Relaxed structures from a DFT study of P on Ge's site next to interstitial H in SiGe (F-43m); an ordered alloy

They can include metastable forms, forms that only their symmetry keeps from distorting, and reference structures, such as a clean host or a free molecule. Many lattices were held, and may come from another functional. Learned potentials proposed many of the starting structures, and made any amorphous part.

A supercell with the defect (107 Ge, 1 H, 1 P and 108 Si atoms), relaxed in r2SCAN:
217
Lattice="-0.0001 0 -16.6403 16.6402 0 0.0001 0 -16.6402 0" pbc="T T T"
Ge 2.719 -13.793 -16.586
Ge 13.864 -2.776 -16.638
Ge 5.62 -0.052 -16.589
Si 12.48 -15.253 -15.254
Si 9.688 -12.476 -15.277
Si 15.253 -12.481 -15.25
Si 1.386 -9.706 -15.254
Si 6.936 -9.726 -15.278
Si 12.478 -9.706 -15.255
Si 4.16 -6.933 -15.255
Si 9.706 -6.935 -15.255
Si 15.252 -6.935 -15.253
Si 1.389 -4.16 -15.257
Si 12.477 -4.161 -15.252
Si 9.707 -1.387 -15.254
Si 15.253 -1.384 -15.257
Si 1.361 -15.235 -15.228
Si 6.949 -15.244 -15.248
Si 4.169 -12.463 -15.248
Si 6.931 -4.16 -15.25
Si 4.18 -1.412 -15.229
Ge 2.776 -16.638 -13.869
Ge 5.543 -13.87 -13.867
Ge 11.081 -13.867 -13.878
Ge 2.774 -11.089 -13.863
Ge 8.319 -11.095 -13.871
Ge 13.864 -11.094 -13.87
Ge 5.547 -8.333 -13.879
Ge 11.094 -8.32 -13.868
Ge 16.638 -8.323 -13.864
Ge 2.772 -5.55 -13.865
Ge 8.32 -5.55 -13.869
Ge 13.868 -5.546 -13.866
Ge 0.003 -2.771 -13.869
Ge 11.09 -2.776 -13.864
Ge 8.324 0 -13.863
Ge 13.864 -0.002 -13.864
Ge 16.613 -13.873 -13.839
Ge 5.543 -2.799 -13.842
Si 4.157 -15.255 -12.478
Si 9.708 -15.255 -12.479
Si 15.233 -15.255 -12.461
Si 1.382 -12.481 -12.48
Si 6.932 -12.481 -12.484
Si 12.474 -12.481 -12.487
Si 4.159 -9.704 -12.479
Si 9.706 -9.707 -12.484
Si 15.252 -9.71 -12.479
Si 1.385 -6.935 -12.48
Si 6.931 -6.939 -12.487
Si 12.48 -6.933 -12.481
Si 4.157 -4.177 -12.463
Si 9.703 -4.161 -12.479
Si 15.255 -4.158 -12.483
Si 1.389 -1.383 -12.481
Si 6.931 -1.39 -12.48
Si 12.478 -1.388 -12.479
Ge 2.773 -13.864 -11.093
Ge 8.321 -13.866 -11.096
Ge 13.855 -13.867 -11.081
Ge 0.003 -11.093 -11.091
Ge 5.549 -11.093 -11.096
Ge 11.094 -11.093 -11.098
Ge 2.775 -8.319 -11.09
Ge 8.32 -8.32 -11.098
Ge 13.868 -8.32 -11.095
Ge 5.547 -5.557 -11.083
Ge 0 -5.546 -11.095
Ge 11.094 -5.546 -11.095
Ge 2.772 -2.776 -11.09
Ge 8.32 -2.771 -11.09
Ge 13.868 -2.774 -11.094
Ge 5.549 0 -11.094
Ge 11.094 0 -11.09
Ge 16.638 -0.001 -11.09
Si 1.387 -15.252 -9.707
Si 6.934 -15.252 -9.709
Si 12.47 -15.253 -9.698
Si 4.161 -12.478 -9.709
Si 9.708 -12.479 -9.71
Si 15.259 -12.481 -9.702
Si 1.387 -9.706 -9.705
Si 6.934 -9.705 -9.71
Si 12.481 -9.707 -9.709
Si 4.16 -6.941 -9.699
Si 9.706 -6.931 -9.709
Si 15.254 -6.933 -9.708
Si 1.385 -4.161 -9.705
Si 6.931 -4.154 -9.702
Si 12.48 -4.159 -9.708
Si 4.16 -1.386 -9.707
Si 9.706 -1.386 -9.705
Si 15.252 -1.388 -9.705
Ge 8.321 -16.636 -8.319
Ge 0.012 -13.867 -8.308
Ge 5.549 -13.865 -8.322
Ge 11.087 -13.865 -8.314
Ge 2.778 -11.093 -8.319
Ge 8.324 -11.09 -8.326
Ge 13.871 -11.093 -8.321
Ge 0.002 -8.32 -8.321
Ge 5.548 -8.326 -8.314
Ge 11.096 -8.318 -8.322
Ge 2.775 -5.55 -8.321
Ge 8.321 -5.543 -8.321
Ge 13.868 -5.546 -8.321
Ge 5.547 -2.761 -8.308
Ge 11.094 -2.772 -8.32
Ge 16.638 -2.776 -8.317
Ge 2.772 -0.001 -8.322
Ge 13.863 0 -8.322
Si 4.16 -15.252 -6.938
Si 9.699 -15.252 -6.927
Si 15.251 -15.255 -6.936
Si 1.409 -12.478 -6.915
Si 6.939 -12.473 -6.943
Si 12.483 -12.479 -6.935
Si 4.161 -9.713 -6.927
Si 9.709 -9.704 -6.936
Si 15.256 -9.707 -6.934
Si 1.387 -6.935 -6.934
Si 6.934 -6.93 -6.935
Si 12.481 -6.931 -6.934
Si 4.159 -4.162 -6.936
Si 9.706 -4.156 -6.934
Si 15.251 -4.161 -6.93
Si 1.386 -1.387 -6.934
Si 6.936 -1.363 -6.915
Si 12.478 -1.386 -6.934
Ge 11.1 -11.089 -5.551
Ge 8.324 -8.315 -5.55
Ge 2.774 -2.778 -5.551
Ge 16.636 0 -5.551
Ge 5.548 -16.602 -5.52
Ge 11.094 -16.636 -5.548
Ge 2.811 -13.867 -5.52
Ge 8.318 -13.852 -5.544
Ge 13.87 -13.866 -5.547
Ge 0.005 -11.095 -5.546
Ge 5.561 -11.096 -5.544
Ge 2.778 -8.321 -5.548
Ge 13.871 -8.32 -5.547
Ge 0.003 -5.55 -5.547
Ge 5.549 -5.544 -5.547
Ge 11.094 -5.543 -5.547
Ge 8.319 -2.769 -5.545
Ge 13.864 -2.77 -5.546
Si 12.482 -15.252 -4.161
Si 1.379 -15.244 -4.176
Si 9.716 -12.473 -4.167
Si 15.257 -12.481 -4.16
Si 1.409 -9.725 -4.163
Si 6.939 -9.698 -4.167
Si 12.483 -9.705 -4.161
Si 4.161 -6.932 -4.162
Si 9.708 -6.93 -4.162
Si 15.259 -6.939 -4.16
Si 1.382 -4.16 -4.159
Si 6.932 -4.156 -4.159
Si 12.474 -4.154 -4.159
Si 4.169 -1.392 -4.178
Si 9.689 -1.363 -4.164
Si 15.253 -1.39 -4.159
Si 6.891 -15.157 -4.117
Si 4.256 -12.524 -4.117
Ge 8.295 -16.604 -2.774
Ge -0.001 -13.87 -2.77
Ge 11.096 -13.865 -2.776
Ge 2.811 -11.12 -2.773
Ge 8.318 -11.096 -2.788
Ge 13.87 -11.094 -2.774
Ge 0.012 -8.332 -2.773
Ge 5.549 -8.318 -2.776
Ge 11.087 -8.327 -2.775
Ge 13.855 -5.559 -2.774
Ge 2.773 -5.547 -2.776
Ge 8.321 -5.544 -2.775
Ge 5.543 -2.773 -2.77
Ge 11.082 -2.762 -2.773
Ge 16.613 -2.802 -2.767
Ge 2.719 -0.054 -2.847
Ge 13.868 -0.001 -2.775
P 5.526 -13.891 -2.749
Si 6.891 -12.523 -1.483
Si 9.71 -15.253 -1.388
Si 15.25 -15.256 -1.384
Si 1.379 -12.464 -1.396
Si 12.482 -12.479 -1.388
Si 4.16 -9.702 -1.388
Si 9.699 -9.714 -1.388
Si 15.251 -9.704 -1.386
Si 1.387 -6.933 -1.388
Si 6.934 -6.932 -1.388
Si 12.47 -6.942 -1.388
Si 4.157 -4.162 -1.385
Si 9.708 -4.162 -1.386
Si 15.233 -4.18 -1.385
Si 1.361 -1.413 -1.406
Si 6.949 -1.392 -1.397
Si 12.48 -1.386 -1.388
Si 3.762 -15.648 -0.992
H 2.87 -16.531 -0.11
Ge 0.003 -16.638 -0.002
Ge 8.295 -13.866 -0.036
Ge 13.868 -13.865 0.001
Ge 5.548 -11.12 -0.039
Ge 11.094 -11.092 -0.004
Ge 16.636 -11.089 0
Ge 2.772 -8.319 0.001
Ge 8.321 -8.321 -0.004
Ge 13.863 -8.319 0
Ge 11.094 -5.551 0
Ge 16.638 -5.551 0.001
Ge 5.549 -5.547 0
Ge 2.776 -2.771 -0.002
Ge 8.324 -2.777 0
Ge 11.096 -0.002 0.001

A supercell with the defect (255 Ge, 1 H, 1 P and 256 Si atoms), relaxed in r2SCAN:
513
Lattice="-0.0002 0 -22.1871 22.187 0 0.0002 0 -22.187 0" pbc="T T T"
Ge 5.619 -16.692 -22.136
Ge 2.72 -13.793 -22.134
Si 1.389 -20.799 -20.803
Si 6.933 -20.801 -20.797
Si 12.479 -20.8 -20.8
Si 18.026 -20.8 -20.8
Si 4.179 -18.051 -20.777
Si 9.706 -18.027 -20.8
Si 15.253 -18.027 -20.801
Si 20.801 -18.024 -20.803
Si 12.479 -15.253 -20.801
Si 18.027 -15.253 -20.8
Si 1.362 -15.235 -20.776
Si 6.949 -15.244 -20.794
Si 4.169 -12.463 -20.795
Si 9.691 -12.478 -20.82
Si 15.253 -12.48 -20.801
Si 20.8 -12.481 -20.797
Si 1.386 -9.707 -20.8
Si 6.935 -9.723 -20.821
Si 12.479 -9.707 -20.801
Si 18.025 -9.705 -20.801
Si 4.16 -6.934 -20.801
Si 9.706 -6.934 -20.801
Si 15.253 -6.933 -20.801
Si 20.8 -6.934 -20.8
Si 1.387 -4.16 -20.801
Si 6.933 -4.16 -20.801
Si 12.48 -4.16 -20.801
Si 18.027 -4.16 -20.8
Si 4.16 -1.386 -20.8
Si 9.708 -1.388 -20.801
Si 15.253 -1.387 -20.8
Si 20.8 -1.387 -20.8
Ge 0.002 -19.411 -19.416
Ge 5.545 -19.436 -19.391
Ge 11.092 -19.415 -19.412
Ge 16.639 -19.415 -19.413
Ge 2.776 -16.638 -19.417
Ge 8.324 -16.639 -19.41
Ge 13.866 -16.641 -19.413
Ge 19.412 -16.642 -19.412
Ge 5.543 -13.87 -19.413
Ge 11.085 -13.867 -19.422
Ge 16.64 -13.867 -19.414
Ge 22.164 -13.869 -19.39
Ge 2.774 -11.089 -19.41
Ge 8.319 -11.095 -19.418
Ge 13.866 -11.094 -19.415
Ge 19.412 -11.092 -19.416
Ge -0.001 -8.321 -19.413
Ge 5.547 -8.329 -19.422
Ge 11.093 -8.32 -19.414
Ge 16.639 -8.32 -19.414
Ge 2.773 -5.548 -19.413
Ge 8.32 -5.548 -19.415
Ge 13.867 -5.547 -19.414
Ge 19.413 -5.547 -19.413
Ge -0.001 -2.775 -19.413
Ge 5.546 -2.774 -19.414
Ge 11.094 -2.775 -19.414
Ge 16.64 -2.773 -19.413
Ge 2.772 -0.001 -19.413
Ge 8.322 -0.002 -19.416
Ge 13.867 0 -19.413
Ge 19.414 0 -19.413
Si 4.158 -20.813 -18.014
Si 9.705 -20.801 -18.027
Si 15.253 -20.8 -18.027
Si 20.802 -20.798 -18.029
Si 1.389 -18.024 -18.028
Si 6.933 -18.03 -18.026
Si 12.479 -18.027 -18.027
Si 18.026 -18.028 -18.027
Si 4.157 -15.256 -18.024
Si 9.709 -15.254 -18.024
Si 15.253 -15.254 -18.027
Si 20.786 -15.255 -18.013
Si 1.383 -12.481 -18.027
Si 6.932 -12.481 -18.03
Si 12.475 -12.479 -18.032
Si 18.027 -12.48 -18.027
Si 4.159 -9.704 -18.024
Si 9.706 -9.707 -18.03
Si 15.253 -9.707 -18.027
Si 20.799 -9.708 -18.026
Si 1.386 -6.934 -18.027
Si 6.934 -6.938 -18.032
Si 12.48 -6.933 -18.027
Si 18.026 -6.934 -18.027
Si 4.159 -4.16 -18.027
Si 9.707 -4.161 -18.027
Si 15.253 -4.16 -18.027
Si 20.8 -4.16 -18.027
Si 1.386 -1.387 -18.027
Si 6.933 -1.387 -18.027
Si 12.48 -1.387 -18.027
Si 18.027 -1.386 -18.027
Ge 2.772 -19.415 -16.639
Ge 8.322 -19.411 -16.638
Ge 13.867 -19.414 -16.64
Ge 19.414 -19.414 -16.641
Ge -0.001 -16.642 -16.639
Ge 5.549 -16.64 -16.64
Ge 11.096 -16.64 -16.637
Ge 16.64 -16.641 -16.64
Ge 2.773 -13.864 -16.64
Ge 8.32 -13.866 -16.641
Ge 13.864 -13.867 -16.643
Ge 19.407 -13.867 -16.634
Ge 0.003 -11.091 -16.638
Ge 5.547 -11.094 -16.641
Ge 11.092 -11.094 -16.642
Ge 16.64 -11.093 -16.641
Ge 2.774 -8.317 -16.637
Ge 8.32 -8.321 -16.642
Ge 13.867 -8.32 -16.64
Ge 19.414 -8.32 -16.64
Ge 5.546 -5.55 -16.643
Ge 0 -5.547 -16.64
Ge 11.094 -5.547 -16.64
Ge 16.64 -5.547 -16.64
Ge 2.773 -2.774 -16.64
Ge 8.32 -2.773 -16.641
Ge 13.867 -2.773 -16.64
Ge 19.414 -2.773 -16.64
Ge 0 0.001 -16.641
Ge 5.546 -0.006 -16.634
Ge 11.093 0 -16.64
Ge 16.64 0 -16.64
Si 1.386 -20.8 -15.253
Si 6.933 -20.8 -15.254
Si 12.48 -20.8 -15.253
Si 18.027 -20.8 -15.254
Si 4.16 -18.027 -15.254
Si 9.708 -18.026 -15.252
Si 15.253 -18.027 -15.254
Si 20.8 -18.028 -15.253
Si 1.386 -15.253 -15.254
Si 6.934 -15.253 -15.254
Si 12.481 -15.253 -15.253
Si 4.16 -12.479 -15.254
Si 9.706 -12.48 -15.254
Si 15.252 -12.48 -15.255
Si 20.8 -12.48 -15.254
Si 1.387 -9.705 -15.252
Si 6.933 -9.707 -15.254
Si 12.48 -9.707 -15.254
Si 18.027 -9.707 -15.254
Si 4.16 -6.932 -15.253
Si 9.706 -6.934 -15.254
Si 15.253 -6.933 -15.254
Si 20.8 -6.934 -15.253
Si 1.386 -4.16 -15.254
Si 6.933 -4.161 -15.255
Si 12.48 -4.16 -15.254
Si 18.027 -4.16 -15.254
Si 4.16 -1.39 -15.25
Si 9.707 -1.386 -15.254
Si 15.253 -1.387 -15.254
Si 20.8 -1.386 -15.254
Si 18.023 -15.253 -15.25
Ge -0.001 -19.415 -13.865
Ge 5.546 -19.413 -13.867
Ge 11.094 -19.413 -13.866
Ge 16.64 -19.414 -13.867
Ge 2.774 -16.64 -13.867
Ge 8.321 -16.64 -13.867
Ge 13.867 -16.64 -13.866
Ge 19.413 -16.641 -13.866
Ge 0 -13.867 -13.867
Ge 5.547 -13.867 -13.867
Ge 11.093 -13.867 -13.867
Ge 16.637 -13.868 -13.864
Ge 2.774 -11.093 -13.867
Ge 8.32 -11.093 -13.867
Ge 13.867 -11.094 -13.867
Ge 19.414 -11.093 -13.867
Ge 0 -8.32 -13.866
Ge 5.547 -8.32 -13.867
Ge 11.093 -8.321 -13.867
Ge 16.64 -8.32 -13.867
Ge 2.774 -5.546 -13.866
Ge 8.32 -5.547 -13.867
Ge 13.867 -5.547 -13.867
Ge 19.414 -5.547 -13.867
Ge 0 -2.773 -13.867
Ge 5.546 -2.777 -13.864
Ge 11.094 -2.773 -13.867
Ge 16.64 -2.773 -13.867
Ge 2.773 -0.001 -13.867
Ge 8.32 0.001 -13.867
Ge 13.867 0 -13.867
Ge 19.414 0 -13.867
Si 4.159 -20.8 -12.48
Si 9.707 -20.8 -12.48
Si 15.253 -20.8 -12.48
Si 20.8 -20.801 -12.48
Si 1.387 -18.027 -12.48
Si 6.933 -18.027 -12.48
Si 12.48 -18.026 -12.48
Si 18.027 -18.027 -12.48
Si 4.16 -15.253 -12.481
Si 9.707 -15.253 -12.48
Si 15.251 -15.254 -12.478
Si 20.8 -15.254 -12.48
Si 1.387 -12.48 -12.481
Si 6.933 -12.48 -12.481
Si 12.48 -12.48 -12.481
Si 18.028 -12.48 -12.479
Si 4.16 -9.706 -12.481
Si 9.707 -9.707 -12.481
Si 15.254 -9.707 -12.48
Si 20.8 -9.707 -12.48
Si 1.387 -6.933 -12.48
Si 6.933 -6.933 -12.481
Si 12.48 -6.933 -12.481
Si 18.027 -6.933 -12.48
Si 4.16 -4.162 -12.478
Si 9.707 -4.16 -12.481
Si 15.253 -4.16 -12.48
Si 20.8 -4.16 -12.48
Si 1.386 -1.387 -12.48
Si 6.933 -1.385 -12.479
Si 12.48 -1.387 -12.48
Si 18.027 -1.387 -12.48
Ge 5.546 -22.184 -11.09
Ge 2.773 -19.414 -11.093
Ge 8.32 -19.413 -11.093
Ge 13.867 -19.413 -11.093
Ge 19.413 -19.414 -11.093
Ge 0 -16.641 -11.093
Ge 5.547 -16.64 -11.094
Ge 11.093 -16.64 -11.093
Ge 16.639 -16.64 -11.094
Ge 2.774 -13.867 -11.094
Ge 8.321 -13.866 -11.095
Ge 13.864 -13.868 -11.09
Ge 19.417 -13.868 -11.09
Ge 0.001 -11.094 -11.093
Ge 5.547 -11.093 -11.095
Ge 11.095 -11.093 -11.095
Ge 16.641 -11.094 -11.093
Ge 2.774 -8.32 -11.093
Ge 8.32 -8.319 -11.095
Ge 13.867 -8.32 -11.094
Ge 19.414 -8.32 -11.093
Ge 0 -5.547 -11.094
Ge 5.546 -5.549 -11.091
Ge 11.094 -5.546 -11.094
Ge 16.64 -5.547 -11.093
Ge 2.774 -2.774 -11.094
Ge 8.32 -2.773 -11.093
Ge 13.867 -2.773 -11.093
Ge 19.414 -2.773 -11.093
Ge 0 0 -11.093
Ge 11.094 0 -11.093
Ge 16.64 0 -11.093
Si 1.386 -20.8 -9.707
Si 6.934 -20.795 -9.702
Si 12.48 -20.8 -9.707
Si 18.026 -20.8 -9.707
Si 4.16 -18.026 -9.707
Si 9.706 -18.026 -9.706
Si 15.253 -18.026 -9.707
Si 20.8 -18.027 -9.707
Si 1.387 -15.253 -9.707
Si 6.934 -15.253 -9.708
Si 12.477 -15.254 -9.704
Si 18.026 -15.253 -9.708
Si 4.161 -12.479 -9.708
Si 9.708 -12.48 -9.709
Si 15.254 -12.48 -9.707
Si 20.805 -12.479 -9.702
Si 1.387 -9.707 -9.706
Si 6.934 -9.706 -9.708
Si 12.481 -9.707 -9.708
Si 18.027 -9.707 -9.706
Si 4.16 -6.936 -9.705
Si 9.707 -6.932 -9.708
Si 15.254 -6.933 -9.707
Si 20.8 -6.933 -9.707
Si 1.387 -4.16 -9.707
Si 6.933 -4.16 -9.707
Si 12.48 -4.16 -9.707
Si 18.027 -4.16 -9.707
Si 4.16 -1.388 -9.708
Si 9.706 -1.386 -9.707
Si 15.253 -1.386 -9.707
Si 20.8 -1.387 -9.707
Ge -0.001 -19.415 -8.319
Ge 5.547 -19.405 -8.311
Ge 11.093 -19.413 -8.32
Ge 16.639 -19.413 -8.32
Ge 2.772 -16.641 -8.321
Ge 8.321 -16.637 -8.32
Ge 13.866 -16.64 -8.32
Ge 19.411 -16.64 -8.323
Ge 0.009 -13.867 -8.311
Ge 5.549 -13.864 -8.322
Ge 11.09 -13.866 -8.317
Ge 16.641 -13.867 -8.32
Ge 2.776 -11.093 -8.32
Ge 8.323 -11.091 -8.324
Ge 13.868 -11.093 -8.321
Ge 19.416 -11.094 -8.319
Ge 0.001 -8.32 -8.32
Ge 5.548 -8.323 -8.317
Ge 11.095 -8.318 -8.322
Ge 16.641 -8.321 -8.32
Ge 2.774 -5.547 -8.32
Ge 8.32 -5.546 -8.321
Ge 13.867 -5.546 -8.32
Ge 19.414 -5.547 -8.32
Ge 0.001 -2.775 -8.321
Ge 5.547 -2.773 -8.32
Ge 11.093 -2.773 -8.32
Ge 16.64 -2.773 -8.32
Ge 2.774 -0.003 -8.323
Ge 8.32 0.002 -8.319
Ge 13.867 0 -8.32
Ge 19.414 0 -8.32
Si 4.159 -20.803 -6.936
Si 9.706 -20.797 -6.933
Si 15.253 -20.8 -6.934
Si 20.799 -20.801 -6.932
Si 1.386 -18.027 -6.934
Si 6.935 -18.007 -6.918
Si 12.479 -18.026 -6.934
Si 18.025 -18.027 -6.935
Si 4.161 -15.252 -6.937
Si 9.702 -15.253 -6.929
Si 15.253 -15.253 -6.934
Si 20.797 -15.254 -6.936
Si 1.406 -12.478 -6.918
Si 6.938 -12.475 -6.941
Si 12.482 -12.48 -6.935
Si 18.027 -12.48 -6.933
Si 4.16 -9.711 -6.929
Si 9.708 -9.705 -6.935
Si 15.254 -9.707 -6.933
Si 20.803 -9.707 -6.933
Si 1.387 -6.934 -6.934
Si 6.934 -6.932 -6.935
Si 12.481 -6.933 -6.934
Si 18.028 -6.934 -6.933
Si 4.16 -4.16 -6.934
Si 9.707 -4.16 -6.934
Si 15.254 -4.16 -6.933
Si 20.8 -4.16 -6.934
Si 1.387 -1.388 -6.935
Si 6.933 -1.386 -6.933
Si 12.48 -1.386 -6.933
Si 18.027 -1.387 -6.934
Ge 2.774 -19.418 -5.551
Ge 22.183 -16.639 -5.551
Ge 8.319 -19.41 -5.545
Ge 13.866 -19.412 -5.547
Ge 19.412 -19.411 -5.548
Ge 5.548 -16.605 -5.523
Ge 11.094 -16.637 -5.548
Ge 16.64 -16.64 -5.547
Ge 2.808 -13.866 -5.523
Ge 8.319 -13.854 -5.545
Ge 13.868 -13.866 -5.547
Ge 19.414 -13.867 -5.546
Ge 0.004 -11.095 -5.545
Ge 5.559 -11.095 -5.545
Ge 11.098 -11.091 -5.549
Ge 16.641 -11.093 -5.547
Ge 2.776 -8.32 -5.548
Ge 8.323 -8.316 -5.549
Ge 13.868 -8.319 -5.547
Ge 19.416 -8.322 -5.547
Ge 0.001 -5.547 -5.547
Ge 5.547 -5.546 -5.547
Ge 11.095 -5.545 -5.547
Ge 16.641 -5.547 -5.546
Ge 2.774 -2.774 -5.547
Ge 8.32 -2.773 -5.547
Ge 13.867 -2.773 -5.546
Ge 19.415 -2.773 -5.547
Ge 0.003 -0.002 -5.549
Ge 5.547 0.001 -5.546
Ge 11.092 0.002 -5.547
Ge 16.64 0.001 -5.547
Si 1.383 -20.801 -4.16
Si 6.932 -20.798 -4.159
Si 12.475 -20.795 -4.161
Si 18.027 -20.8 -4.16
Si 4.169 -18.033 -4.177
Si 9.691 -18.008 -4.162
Si 15.254 -18.027 -4.16
Si 20.8 -18.03 -4.159
Si 12.481 -15.253 -4.161
Si 18.027 -15.254 -4.16
Si 1.38 -15.244 -4.176
Si 9.714 -12.475 -4.166
Si 15.254 -12.48 -4.16
Si 20.802 -12.481 -4.159
Si 1.406 -9.723 -4.162
Si 6.938 -9.699 -4.165
Si 12.482 -9.705 -4.161
Si 18.027 -9.707 -4.16
Si 4.161 -6.932 -4.161
Si 9.708 -6.932 -4.161
Si 15.254 -6.933 -4.16
Si 20.805 -6.938 -4.161
Si 1.387 -4.16 -4.16
Si 6.933 -4.159 -4.16
Si 12.48 -4.16 -4.16
Si 18.028 -4.161 -4.16
Si 4.16 -1.387 -4.161
Si 9.706 -1.386 -4.16
Si 15.252 -1.385 -4.16
Si 20.801 -1.387 -4.16
Si 6.892 -15.16 -4.118
Si 4.254 -12.523 -4.118
Ge 13.864 -22.184 -2.773
Ge 5.543 -19.414 -2.771
Ge 11.085 -19.405 -2.773
Ge 16.64 -19.414 -2.773
Ge 22.164 -19.437 -2.771
Ge 2.72 -16.693 -2.848
Ge 8.297 -16.606 -2.775
Ge 13.867 -16.64 -2.773
Ge 19.414 -16.641 -2.775
Ge -0.001 -13.87 -2.77
P 5.525 -13.889 -2.751
Ge 11.096 -13.865 -2.776
Ge 16.641 -13.867 -2.773
Ge 2.808 -11.117 -2.775
Ge 8.319 -11.095 -2.786
Ge 13.868 -11.093 -2.774
Ge 19.414 -11.094 -2.774
Ge 0.009 -8.329 -2.774
Ge 5.549 -8.318 -2.776
Ge 11.09 -8.323 -2.774
Ge 16.641 -8.32 -2.773
Ge 2.774 -5.547 -2.773
Ge 8.321 -5.546 -2.774
Ge 13.864 -5.55 -2.773
Ge 19.417 -5.55 -2.773
Ge 0 -2.774 -2.773
Ge 5.547 -2.773 -2.773
Ge 11.093 -2.773 -2.773
Ge 16.637 -2.777 -2.772
Ge 2.773 0 -2.776
Ge 8.32 0.001 -2.774
Ge 19.407 -0.006 -2.773
Si 6.892 -12.522 -1.48
Si 4.157 -20.803 -1.384
Si 9.709 -20.803 -1.386
Si 15.253 -20.8 -1.386
Si 20.786 -20.814 -1.385
Si 1.362 -18.051 -1.405
Si 6.949 -18.033 -1.396
Si 12.48 -18.026 -1.387
Si 18.027 -18.027 -1.387
Si 9.71 -15.253 -1.388
Si 15.254 -15.253 -1.387
Si 20.797 -15.256 -1.384
Si 1.38 -12.464 -1.397
Si 12.481 -12.479 -1.388
Si 18.027 -12.48 -1.387
Si 4.161 -9.703 -1.388
Si 9.702 -9.711 -1.387
Si 15.254 -9.706 -1.387
Si 20.797 -9.704 -1.386
Si 1.387 -6.934 -1.387
Si 6.934 -6.932 -1.388
Si 12.477 -6.936 -1.386
Si 18.026 -6.932 -1.387
Si 4.16 -4.16 -1.387
Si 9.707 -4.16 -1.387
Si 15.251 -4.162 -1.387
Si 20.8 -4.16 -1.386
Si 1.386 -1.386 -1.387
Si 6.934 -1.387 -1.387
Si 12.481 -1.388 -1.387
Si 18.023 -1.39 -1.387
Si 3.764 -15.647 -0.993
H 2.875 -16.531 -0.11
Ge 2.776 -19.411 -0.002
Ge 8.324 -19.418 -0.001
Ge 13.866 -19.414 0
Ge 19.412 -19.415 0.002
Ge 0.003 -16.638 -0.002
Ge 11.094 -16.641 0.001
Ge 16.641 -16.64 0
Ge 8.297 -13.866 -0.034
Ge 13.867 -13.867 0
Ge 19.414 -13.865 0.001
Ge 5.548 -11.118 -0.036
Ge 11.094 -11.093 -0.003
Ge 16.64 -11.093 0
Ge 22.183 -11.089 -0.001
Ge 2.772 -8.319 0.001
Ge 8.321 -8.32 -0.003
Ge 13.866 -8.32 0
Ge 19.411 -8.317 0
Ge 0 -5.548 0
Ge 5.547 -5.547 0
Ge 11.093 -5.547 0
Ge 16.64 -5.546 0
Ge 2.774 -2.773 0
Ge 8.321 -2.774 0
Ge 13.867 -2.774 0
Ge 19.413 -2.774 0.001
Ge -0.001 -0.001 0.002
Ge 5.549 0 0
Ge 11.096 -0.003 0
Ge 16.64 -0.001 0.001
